hydrogenated amorphous silicon carbide (SiC:H) with 42% H (modelled as Si40C44H60), reaction Si-Si + CH3OH → Si-OCH3 + H-Si of one molecule with one Si-Si bond, at one 2.47 Å bond picked as typical, with the attacked Si bonded to 3 C and 1 Si, and the leaving Si to 3 C and 1 Si at angles of 101°, 110° and 119° to the bond; r2SCAN+rVV10 (remark: not checked against measurements; the glass is a bond-switching model); reactant complex energy with respect to the isolated molecule and the empty glass 1.96 eV
PSG with a cation fraction P/(P + Si) of 1/9 (model Si32P4O74), reaction P-O + H2S → P-SH + H-O of one molecule with one P-O bond, at one 1.59 Å bond picked for a low transition state and for a low product, with the attacked P bonded to 4 O, and the leaving O to 1 P and 1 Si at an angle of 136° to the bond; rev-vdW-DF2 on r2SCAN+rVV10 geometries (remark: not checked against measurements; the glass is a bond-switching model); reactant complex energy with respect to the isolated molecule and the empty glass -0.26 eV
amorphous LaAlO3, reaction Al-O + NH3 → Al-NH2 + H-O of one molecule with one Al-O bond, at one 1.79 Å bond picked as typical, with the attacked Al bonded to 4 O, and the leaving O to 2 Al and 1 La at angles of 93° and 126° to the bond; rev-vdW-DF2 on r2SCAN+rVV10 geometries (remark: not checked against measurements; a learned potential made the glass; other bonds change too; the search is unsure in glasses with a metal; includes a lasting rearrangement of the glass); reactant complex energy with respect to the isolated molecule and the empty glass 1.03 eV
amorphous Nb2O5 network, reaction Nb-O + H2 → Nb-H + H-O of one molecule with one Nb-O bond, at one 1.86 Å bond picked as typical, with the attacked Nb bonded to 6 O, and the leaving O to 2 Nb at an angle of 145° to the bond; r2SCAN+rVV10 (remark: not checked against measurements; a learned potential made the glass; the search is unsure in glasses with a metal); reactant complex energy with respect to the isolated molecule and the empty glass 0.08 eV